Computed values

r2SCAN on r2SCAN+rVV10 geometries run on adsorbate-free (100) surface of Si₀.₅Ge₀.₅ with p(2×2)-ordered tilted dimers, C atom (in C8H13Pt; bonded to 3 H and Pt; C-Pt 2.01 Å) of reacted Pt(MeCp)Me3 (split into C8H13Pt (on Ge and Si) and CH3 (on Si)), coverage 0.82 per nm² (remark: one random arrangement of the alloy; other products may be lower; less sure, as electrons probably drifted into a level that the hole pulls down) finished: Bader charge on core-ionised C, counting the hole's positive charge = -1.03 e, adsorbate Bader electron gain in the core-hole state (overstates charge transfer) = 0.45
ωB97M-V//ωB97X-D3(BJ) run on gas-phase dissociation Y(OH)(OEt)2⁺ → Y(OH)(OEt) + OEt⁺ (rearranged) (remark: not checked against measurements) finished: 0 K dissociation energy = 2.43 eV
DLPNO-CCSD(T)/CBS//B3LYP-D4 plus ωB97M-V/SMD solvation run on aqueous cleavage of the Si-H bond in SiH₂(NH₂)-H (cluster model of H-rich nitride or polysilazane) by HF₂⁻, 3 further explicit waters, etchant at 1 mol/L, an alternative to the lowest path found, associative path (remark: this method missed its lab check) finished: Gibbs free energy barrier at 25 °C (largest rise from the reactants or any preceding minimum) = 77.1 kJ mol⁻¹
r2SCAN run on cubic Y2O3 (space group Ia-3), Al on Y's site next to N on O's site, charge +4, C1 symmetry, local vibrational mode: the highest of 6 (remark: its lab check passed, but had no case like this) finished: Δω_harm (¹⁴N → ¹⁵N at the defect N) = -24.5 cm-1, harmonic wavenumber shift Δν for ¹⁸O-for-¹⁶O substitution at one oxygen atom 1.33 Å from the defect's nitrogen = -18.3 cm-1
LAK on r2SCAN geometries run on underdense amorphous InGaZnO₄ of density 5.24 g/cm³, In atom (neighbours O at 2.05, 2.10, 2.21, 2.24, 2.25 and 2.50 Å; nearest metal Ga at 3.08 Å; 5.94 Å from the defect) at an O vacancy with one H 2.5 Å away (charge 0; as H on metal; the missing O was bonded to 1 In, 1 Ga and 1 Zn; the metals nearest to the vacant site are In at 2.0 Å, Zn at 2.2 Å, In at 2.6 Å, Ga at 3.1 Å and Zn at 3.1 Å) (remark: a learned potential made the glass; this form is never the stable one in HSE06) finished: integrated s spin density within the atom's PAW sphere = 0.001 electrons, p spin population ρp inside the atom's PAW sphere = 0.000 electrons, atomic d spin population ρd within the PAW radius = 0.000 electrons
binary-encounter-Bethe (BEB) theory on G0W0 levels//ωB97X-D3(BJ) run on gaseous C2H5F, name: fluoroethane (remark: this method missed its lab check) finished: total electron ionization (EI) cross-section maximum = 6.69 Å²
TASK run on interstitial O near the interface of Al2O3 on cation-terminated In0.5Ga0.5As(001), 0.8 Å into the In0.5Ga0.5As from interface 2, the lower cation-terminated (001) face of In0.5Ga0.5As against Al2O3, bonded to 1 As + 1 In at charge 0, bonded to 1 Ga + 2 In at charge -2 (remark: one site in one model; shallow levels aren't counted) finished: equilibrium trap charge state with the Fermi level at Ev of In₀.₅Ga₀.₅As = 0.00 e, stable charge state for the Fermi level at the In₀.₅Ga₀.₅As conduction band minimum = -2 e
B3LYP-D4/C-PCM with 12 explicit outer waters run on aqueous-phase [Pt(C₃H₂O₄)(OH)₂(H₂O)₂], octahedral, singlet, ligand bound by 2 carboxyl O; ligand, in any protonation state: malonate finished: average Pt–O(carboxyl) bond length = 2.008 Å, mean platinum–oxygen distance for coordinated OH⁻ = 1.989 Å, average platinum–water bond length = 2.048 Å, nHB donated to outer-shell waters = 5, number of hydrogen bonds accepted from outer-sphere water molecules = 5
r2SCAN+rVV10 run on pristine Ru(0001) slab, band of the rock of CH3 bonded to C (the 3rd highest in wavenumber of 4 such; 2 modes per cell) at the reacting site before the step ZnEt* → Zn* + Et* (earlier: ZnEt2 dissociates at its bond to Et), 1.0 nm² cell (remark: not checked against measurements) finished: integrated IR absorption intensity per cell, polarised along the surface normal = 0.1 km/mol
HSE06 run on α-quartz SiO₂ (space group No. 154), Cuᵢ-Zr_Si pair, charge 0, spin 1/2, about C1 symmetry (remark: this charge is never the stable one) finished: total net spin on copper atoms = 0.42 electrons, total net spin on oxygen atoms = 0.34 electrons, total net spin on silicon atoms = 0.01 electrons, total net spin on zirconium atoms = 0.23 electrons
r2SCAN+rVV10 run on rock salt ZnO with Co on 4.17% of the cation sites, stress-free, one quasi-random Zn46Co2O48 cell finished: Q_Bader(Zn), mean = 1.34 e, Q_Bader(Co), mean = 1.33 e, Q_Bader(O), mean = -1.34 e
a mean-field microkinetic model on rev-vdW-DF2 (worse than guessing on published processes) run on AB-type thermal ALD process for Ir on Ir(100) (A = [Ir(cod)(EtCp)], B = O₂), doses: 10 Pa for 2 s then 100 Pa for 10 s, with 5 s purges, cod: 1,5-cyclooctadiene (remark: this model missed its lab check; the model has no sink for the precursor's carbon, so any that stays limits growth; no sign that the precursor is stable; rests on which adsorbates are assumed to crowd each other; the precursor may go on decomposing, so the real window may end far lower; the film may be impure; near this end, the outcome rests on a by-product's vapour pressure, which is very unsure; near this end, etching may be this functional's error) finished: upper bound of the ALD temperature window, 50–400 °C scan = 350 °C
PBEsol with a finer k-mesh on r2SCAN+rVV10 geometries run on ferroelectric Pca2_1 ZrO₂(001) film sandwiched between V-terminated VN(111) electrodes under short-circuit conditions, 8 cation planes thick, rock-salt VN strained to fit the film, abrupt single-domain model, polarization counted from cubic fluorite (remark: the same calculation in HSE06 missed its lab check; the electrode is strained by up to 5.0%) finished: n-type SBH (polarization into the interface) = 1.30 eV
r2SCAN run on monoclinic HfO₂ (space group No. 14), Cuᵢ-Sc_Hf pair, net spin 1 μB at charge -1 and 0 μB at charge -2 (remark: one charge is never the lowest (negative U)) finished: configuration coordinate displacement ΔQ for the -1/-2 transition = 2.51 amu^½ Å, maximum displacement of any atom between the q = -1 and q = -2 geometries = 0.15 Å
ωB97M-V//ωB97X-D3(BJ) run on gas-phase dissociation As(OH)(OiPr)2 → As(OiPr)2 + OH (remark: not checked against measurements) finished: bond dissociation energy at 0 K = 3.89 eV
PBEsol + non-self-consistent spin-orbit coupling on rescaled r2SCAN geometries run on TaP (space group No. 109), freestanding (001) thin film (t = 1.14 nm), 8 atomic layers, unlike faces with the top one Ta-terminated, with 9 N atoms/nm² adsorbed in an ordered layer on the top face, 300 K, current along the more conductive in-plane <100> axis (remark: not checked against measurements; for the clean film: functionals differ widely on its moments) finished: G_bal/G_bal,clean along the same crystal direction = 0.632